{"formula": "orthorhombic TaCoIrNi", "sg": "Pmmm, orthorhombic", "xc": "PET-OMat-S (machine-learned potential)", "energy of formation [eV per atom]": -0.44}
{"formula": "tetragonal Ta3Ag2", "sg": "I4/mmm, tetragonal", "xc": "r2SCAN", "energy of formation [eV per atom]": 0.15}
{"formula": "tetragonal Au5CoNi2", "sg": "I4/mmm, tetragonal", "xc": "PBEsol", "energy of formation [eV per atom]": 0.17}
{"formula": "cubic Ta6NiAl", "sg": "Pm-3, cubic", "xc": "r2SCAN+rVV10", "energy of formation [eV per atom]": -0.08}
{"formula": "monoclinic Ga3PAs2", "sg": "C2/m, monoclinic", "case": "C2/m order with 50% unlike pairs", "xc": "r2SCAN", "remark": "doubtful: it includes the strain energy of another functional's geometry", "energy of formation [eV per atom]": -0.04}
{"formula": "hexagonal La3ScSb5", "sg": "P63/mcm, hexagonal", "xc": "PET-OMat-S (machine-learned potential)", "energy of formation [eV per atom]": -1.09}
{"formula": "Sr4RhAg3", "sg": "R-3m", "xc": "LDA", "energy of formation [eV per atom]": -0.20}
{"formula": "orthorhombic Nb5Ag3", "sg": "Cmm2, orthorhombic", "xc": "PBEsol", "energy of formation [eV per atom]": 0.09}
{"formula": "monoclinic PbSi4O9", "sg": "C2, monoclinic", "xc": "optB88-vdW", "remark": "doubtful: it includes the strain energy of another functional's geometry", "energy of formation [eV per atom]": -2.73}
{"formula": "chalcopyrite zinc silicon diphosphide", "xc": "LDA", "remark": "doubtful: it includes the strain energy of another functional's geometry", "energy of formation [eV per atom]": -0.32, "measured": "formation enthalpy = -123.9 kJ/mol"}
{"formula": "monoclinic Ru7Si2O12", "sg": "C2/c, monoclinic", "xc": "LAK", "remark": "doubtful: it includes the strain energy of another functional's geometry", "energy of formation [eV per atom]": -1.28}
{"formula": "trigonal PbZn5S5Se", "sg": "P3m1, trigonal", "xc": "HSE06", "remark": "doubtful: it includes the strain energy of another functional's geometry", "energy of formation [eV per atom]": -0.79}
{"formula": "tetragonal Sc4CPb2", "sg": "I4/mmm, tetragonal", "xc": "PET-OMat-S (machine-learned potential)", "energy of formation [eV per atom]": -0.63}
{"formula": "trigonal AuPdIn2", "sg": "P3m1, trigonal", "xc": "PBEsol", "energy of formation [eV per atom]": -0.10}
{"formula": "orthorhombic WIr2Co", "sg": "Amm2, orthorhombic", "xc": "MACE-MPA-0 (machine-learned potential)", "energy of formation [eV per atom]": -0.25}
{"formula": "Fe2AlSi", "sg": "P4/mmm", "xc": "RPA@PBEsol", "remark": "doubtful: it includes the strain energy of another functional's geometry", "energy of formation [eV per atom]": -0.32}
{"formula": "Ba3CaAg4Se2Te2F4", "sg": "I4mm", "xc": "HSE06", "energy of formation [eV per atom]": -2.15}
{"formula": "orthorhombic Rh3Co13", "sg": "Cmm2, orthorhombic", "xc": "r2SCAN", "remark": "doubtful: it includes the strain energy of another functional's geometry", "energy of formation [eV per atom]": 0.02}
{"formula": "monoclinic CoVO4", "sg": "P2/c, monoclinic", "xc": "r2SCAN", "energy of formation [eV per atom]": -1.98}
{"formula": "B6P3NSb2", "sg": "P3m1", "xc": "MACE-MPA-0 (machine-learned potential)", "energy of formation [eV per atom]": 0.16}
{"formula": "Ba4Pd4Li3CuZn4", "sg": "R3m", "xc": "BEEF-vdW", "energy of formation [eV per atom]": -0.43}
{"formula": "orthorhombic Sn2Ge3Te5", "sg": "Immm, orthorhombic", "xc": "revTPSS", "remark": "doubtful: it includes the strain energy of another functional's geometry", "energy of formation [eV per atom]": -0.17}
{"formula": "Ba3V2O3S4", "sg": "P63", "xc": "BEEF-vdW", "remark": "doubtful: it includes the strain energy of another functional's geometry", "energy of formation [eV per atom]": -2.24}
{"formula": "tetragonal Ca5Cd4Sn", "sg": "P4/mmm, tetragonal", "xc": "r2SCAN", "energy of formation [eV per atom]": -0.44}
{"formula": "monoclinic Cu4PdSn", "sg": "C2, monoclinic", "xc": "MACE-MPA-0 (machine-learned potential)", "energy of formation [eV per atom]": -0.09}
{"formula": "orthorhombic Fe5Hg", "sg": "Cmmm, orthorhombic", "xc": "PBEsol", "energy of formation [eV per atom]": 0.24}
{"formula": "cubic NbGa12", "sg": "Im-3, cubic", "xc": "PET-OMat-S (machine-learned potential)", "energy of formation [eV per atom]": -0.05}
{"formula": "BaAsTe2F", "sg": "C2/m", "xc": "r2SCAN-L", "remark": "doubtful: it includes the strain energy of another functional's geometry", "energy of formation [eV per atom]": -1.57}
{"formula": "tetragonal YCo2B2", "sg": "I4/mmm, tetragonal", "xc": "PBEsol", "energy of formation [eV per atom]": -0.62}
{"formula": "monoclinic WPtS3Se", "sg": "Pm, monoclinic", "xc": "r2SCAN+rVV10", "energy of formation [eV per atom]": -0.43}
{"formula": "rhombohedral Sb4O3", "sg": "R-3m, rhombohedral", "xc": "rev-vdW-DF2", "energy of formation [eV per atom]": -0.65}
{"formula": "monoclinic Sr2CuN2O8", "sg": "C2/m, monoclinic", "xc": "PBEsol", "energy of formation [eV per atom]": -1.25}